Within PBEsol on r2SCAN+rVV10 geometries, a shorted FeCAP made of (001)-oriented Pca21 Hf0.5Zr0.5O2 and (111)-oriented, tantalum-terminated TaN electrodes (8 cation planes thick, ordered alloy, rock-salt TaN strained to fit the film, abrupt single-domain model, polarization counted from cubic fluorite, with 1 O added for each outermost cation at its top interface) (remark: not checked against measurements; an electrode reconstructed) is found to have a shift in the average of the top and bottom electron barriers on switching the polarization from down to up of -0.40 eV and a Eup − E_down per unit area of 0.39 J/m2.
an orthorhombic (Pca2_1) ZrO2(001) ferroelectric capacitor with W(110) electrodes at zero bias (8 cation planes thick, bcc W strained to fit the film, abrupt single-domain model, polarization counted from cubic fluorite, with 1/2 N added for each outermost cation at its top interface) was studied in LDA on r2SCAN+rVV10 geometries (remark: not checked against measurements), where its shift in the average of the top and bottom electron barriers on switching the polarization from down to up equals -0.16 eV and its Eup − E_down per unit area equals 0.01 J/m2.
Within r2SCAN+rVV10, a shorted capacitor of tetragonal (P4mm) PbTiO3 (001) between Pt(001) electrodes (17 cation planes thick, ending in PbO, fcc Pt strained to fit the film, abrupt single-domain model, with Ba in place of all the outermost cations at its top interface) (remark: not checked against measurements; carriers spilled into the film in r2SCAN+rVV10, so barriers and fields reflect a pinned band edge, not the interface) is found to have a shift in the average of the top and bottom electron barriers on switching the polarization from down to up of -0.70 eV and a VTE at which both polarities are equally favorable in energy (first-order estimate) of -0.03 V.
a wurtzite AlN(0001) film sandwiched between two Pt(111) electrodes under short-circuit boundary conditions (8 cation planes thick, fcc Pt strained to fit the film, abrupt single-domain model, with 1/3 H added for each outermost cation at its top interface) was studied in RPBE on r2SCAN+rVV10 geometries (remark: not checked against measurements; an electrode reconstructed), where its shift in the average of the top and bottom electron barriers on switching the polarization from down to up equals 0.01 eV and its Eup − E_down per unit area equals 0.82 J/m2.
a shorted capacitor of polar (Pca21) Hf0.5Zr0.5O2 (001) on Ti-ended TiN(111) and under Ta(110) (8 cation planes thick, ordered alloy, rock-salt TiN and bcc Ta strained to fit the film, abrupt single-domain model, polarization counted from cubic fluorite) was studied in PBEsol on r2SCAN+rVV10 geometries (remark: not checked against measurements), where its shift in the average of the top and bottom electron barriers on switching the polarization from down to up equals 0.55 eV and its Eup − E_down per unit area equals -0.16 J/m2.
an orthorhombic (Pca2_1) Hf0.5Zr0.5O2(001) ferroelectric capacitor with Mo(110) electrodes at zero bias (8 cation planes thick, ordered alloy, bcc Mo strained to fit the film, single domain, polarization counted from cubic fluorite, with In in place of all the outermost cations and 1/2 O removed for each outermost cation at its top interface) was studied in PBEsol on r2SCAN+rVV10 geometries (remark: not checked against measurements; an interface reacted), where its shift in the average of the top and bottom electron barriers on switching the polarization from down to up equals -0.31 eV and its Eup − E_down per unit area equals -1.17 J/m2.
Within PBEsol on r2SCAN+rVV10 geometries, a shorted capacitor of wurtzite Al0.67Sc0.33N (0001) between Mo(110) electrodes (8 cation planes thick, ordered alloy with zigzag chains of the rarer cation, bcc Mo strained to fit the film, single domain, with 1/3 O added for each outermost cation at its top interface) (remark: not checked against measurements; an interface reacted) is found to have a shift in the average of the top and bottom electron barriers on switching the polarization from down to up of -0.27 eV and a Eup − E_down per unit area of -0.62 J/m2.
a shorted capacitor of polar (Pca21) Hf0.5Zr0.5O2 (111) between Ru(0001) electrodes (6 cation planes thick, ordered alloy, hcp Ru strained to fit the film, abrupt single-domain model, polarization counted from cubic fluorite, with In in place of all the outermost cations and 1/2 O removed for each outermost cation at its top interface) was studied in LDA on r2SCAN+rVV10 geometries (remark: not checked against measurements), where its shift in the average of the top and bottom electron barriers on switching the polarization from down to up equals 0.04 eV and its Eup − E_down per unit area equals -0.64 J/m2.
a wurtzite Al0.67Sc0.33N(0001) film sandwiched between two Pt(111) electrodes under short-circuit boundary conditions (8 cation planes thick, ordered alloy with zigzag chains of the rarer cation, fcc Pt strained to fit the film, abrupt single-domain model, with Sc in place of all the outermost cations at its top interface) was studied in RPBE on r2SCAN+rVV10 geometries (remark: not checked against measurements), where its shift in the average of the top and bottom electron barriers on switching the polarization from down to up equals 0.29 eV and its Eup − E_down per unit area equals -0.81 J/m2.
a shorted capacitor of wurtzite AlN (0001) between Ti-ended TiN(111) electrodes (8 cation planes thick, rock-salt TiN strained to fit the film, abrupt single-domain model, with 1 N added for each outermost cation at its top interface) was studied in RPBE on r2SCAN+rVV10 geometries (remark: not checked against measurements; an electrode reconstructed), where its shift in the average of the top and bottom electron barriers on switching the polarization from down to up equals -0.54 eV and its Eup − E_down per unit area equals -3.51 J/m2.
Within LDA on r2SCAN+rVV10 geometries, the short-circuited TiN(111)/wz-Al0.67Sc0.33N(0001)/TiN(111) heterostructure with each electrode terminated by its Ti plane (8 cation planes thick, ordered alloy with zigzag chains of the rarer cation, rock-salt TiN strained to fit the film, single domain, with Si in place of all the outermost cations at its top interface) (remark: not checked against measurements; the electrode is strained by up to 5.6%; an interface reacted; carriers spilled into the film in r2SCAN+rVV10, so barriers and fields reflect a pinned band edge, not the interface) is found to have a shift in the average of the top and bottom electron barriers on switching the polarization from down to up of 0.45 eV.